Computed values

r2SCAN gives BaSrZnGa [F-43m] an interband contribution to ε_2 at 3 eV of 4.3 and an interband contribution to ε_2 at 5 eV of 4.4.
r2SCAN gives Sr2Ga3Ge [Fmmm] an interband contribution to ε_2 at 0.5 eV of 39, an interband contribution to ε_2 at 0.75 eV of 9.1, an interband contribution to ε_2 at 1 eV of 8.3, an interband contribution to ε_2 at 1.25 eV of 12, an interband contribution to ε_2 at 1.5 eV of 11 and an interband contribution to ε_2 at 2 eV of 20.
r2SCAN predicts that TiPd6Hg [P4/mmm] has an interband contribution to ε_2 at 3 eV of 16 and an interband contribution to ε_2 at 5 eV of 5.8.
r2SCAN gives CaNi6As4 [P-6m2] an interband contribution to ε_2 at 0.5 eV of 93, an interband contribution to ε_2 at 0.75 eV of 44, an interband contribution to ε_2 at 1 eV of 32, an interband contribution to ε_2 at 1.25 eV of 21, an interband contribution to ε_2 at 1.5 eV of 17 and an interband contribution to ε_2 at 2 eV of 13.
r2SCAN predicts that Cu2AuZn [Pmm2] has an interband contribution to ε_2 at 0.5 eV of 80, an interband contribution to ε_2 at 0.75 eV of 39, an interband contribution to ε_2 at 1 eV of 21, an interband contribution to ε_2 at 1.25 eV of 9.6, an interband contribution to ε_2 at 1.5 eV of 5.4 and an interband contribution to ε_2 at 2 eV of 3.3.
r2SCAN predicts that La2Ir5B4 [Fmmm] has an interband contribution to ε_2 at 0.5 eV of 15, an interband contribution to ε_2 at 0.75 eV of 8.8, an interband contribution to ε_2 at 1 eV of 15, an interband contribution to ε_2 at 1.25 eV of 27, an interband contribution to ε_2 at 1.5 eV of 20 and an interband contribution to ε_2 at 2 eV of 23.
r2SCAN predicts that Zr3Cu4Ge6 [I4/mmm] has an interband contribution to ε_2 at 0.5 eV of 54, an interband contribution to ε_2 at 0.75 eV of 41, an interband contribution to ε_2 at 1 eV of 40, an interband contribution to ε_2 at 1.25 eV of 35, an interband contribution to ε_2 at 1.5 eV of 35 and an interband contribution to ε_2 at 2 eV of 23.
r2SCAN predicts that BaCu2Ag [R-3m] has an interband contribution to ε_2 at 0.5 eV of 67, an interband contribution to ε_2 at 0.75 eV of 50, an interband contribution to ε_2 at 1 eV of 30, an interband contribution to ε_2 at 1.25 eV of 15, an interband contribution to ε_2 at 1.5 eV of 11 and an interband contribution to ε_2 at 2 eV of 7.8.
r2SCAN gives Sr6In5Ga [Cmmm] an interband contribution to ε_2 at 3 eV of 5.0 and an interband contribution to ε_2 at 5 eV of 4.4.
r2SCAN gives HfAu2Zn [P6_3/mmc] an interband contribution to ε_2 at 3 eV of 18 and an interband contribution to ε_2 at 5 eV of 9.3.
r2SCAN predicts that SrAlF6 [R-3m] has an interband contribution to ε_2 at 3 eV of 0.11 and an interband contribution to ε_2 at 5 eV of 0.00.
r²SCAN+U predicts that Ca2Fe2O7 [Fd-3m] has an interband contribution to ε_2 at 3 eV of 11 and an interband contribution to ε_2 at 5 eV of 1.8.
r2SCAN gives La2NiCu [Amm2] an interband contribution to ε_2 at 3 eV of 11 and an interband contribution to ε_2 at 5 eV of 5.6.
r2SCAN gives LaIr2P [Cmcm] an interband contribution to ε_2 at 0.5 eV of 21, an interband contribution to ε_2 at 0.75 eV of 23, an interband contribution to ε_2 at 1 eV of 19, an interband contribution to ε_2 at 1.25 eV of 18, an interband contribution to ε_2 at 1.5 eV of 21 and an interband contribution to ε_2 at 2 eV of 20.
r²SCAN+rVV10 gives Ba2SrPd [Immm] an interband contribution to ε_2 at 0.5 eV of 45, an interband contribution to ε_2 at 0.75 eV of 34, an interband contribution to ε_2 at 1 eV of 27, an interband contribution to ε_2 at 1.25 eV of 18, an interband contribution to ε_2 at 1.5 eV of 15 and an interband contribution to ε_2 at 2 eV of 8.6.
r2SCAN gives Ta3Mo2Fe [P4/mmm] an interband contribution to ε_2 at 3 eV of 19 and an interband contribution to ε_2 at 5 eV of 18.